First-principles data

NiZr₂Si (No. 51); DFT (r2SCAN); length of lattice vector a 3.753 Å; lattice parameter b 3.672 Å; cell length c 10.01 Å; mass per unit volume 6.479 g/cm^3; avg. NN distance r_NN 2.567 Å
Co₇Mn (No. 123); DFT (PBEsol); formation energy per atom 0.06 eV atom⁻¹
IrTa₂ (No. 139), under uniaxial strain of +1% in the [001] direction; MN12-L; density of states within about 0.2 eV of the Fermi energy 0.915 states/eV per atom; Fermi-surface average of v_F 3.903 10⁵ m/s
CuScP₂Se₆ (No. 163); DFT (LDA); calculated energy band gap 0.71 eV